DFT results

formula	symmetry	case	method	remark	result
Pb2FeBiO6	Fm-3m	-	PBEsol+DMFT	-	long-time d-shell moment in the paramagnet (maximum over sites) 4.516 μB; largest unscreened (instantaneous) d-shell local moment 4.570 μB
LaIrCu	#74	-	PBEsol	without LO-TO splitting	highest optical phonon frequency at Γ 239 cm^-1
Ta5VRhNi	P1	P1 order with 50% unlike pairs	HSE06	doubtful: it includes the strain energy of another functional's geometry	formation energy -0.21 eV/atom
SnTeSe	#31	-	r2SCAN	-	Hill-averaged shear modulus G_H 10.76 GPa; Hill-averaged Young's modulus 28.53 GPa; Poisson's ratio ν_H in the Hill approximation 0.326; longitudinal sound speed in the polycrystalline material 2.718 km s⁻¹; polycrystalline shear wave velocity 1.380 km s⁻¹; Debye temperature Θ_D from the average sound velocity 145.2 K
HfCo₂Al	#123	-	r2SCAN	-	volume 13.6 Å^3/atom
TaMoN2	Pmm2	Pmm2 order with 17% unlike pairs	HSE06	doubtful: it includes the strain energy of another functional's geometry	formation energy -0.76 eV/atom
Au₂InAsSe₄	#82	-	HSE06	-	calculated smallest valence-to-conduction band gap at the same k-point 1.315 eV
Ni5Cu	P-6m2	-1.5% biaxial strain in the (0001) plane	MEAM (force field)	-	volume 10.8 Å^3/atom
HfMo2O8	P-3m1	-	HSE06+D3	doubtful: two programs disagree under rVV10	c 6.120 angstrom
LaAu₄Sn	#216	-	revTPSS	-	volume 20.9 Å^3/atom
Ti3TaC3	Cmcm	-1.6% biaxial strain in the (010) plane	HSE06	-	calculated bandgap 0.00 eV
Li₂GeTe₃	#9	-	AK13	-	hole conductivity effective mass (directional harmonic mean) 1.333 m0
Sc₁₀Bi₅Sb₃Te₂	#38	-	r2SCAN	-	formation energy -1.04 eV/atom
Ag₃BiSe₄	#121	+2.4% isotropic strain within the (001) plane	vdW-DF-cx	-	volume 28.1 Å^3/atom
cubic perovskite potassium manganese chloride	-	-	HISS	-	conduction-band effective mass 0.35 m0
carbon dioxide (CO₂)	#205	P = 2 GPa	rVV10	-	conduction-band effective mass 0.73 m0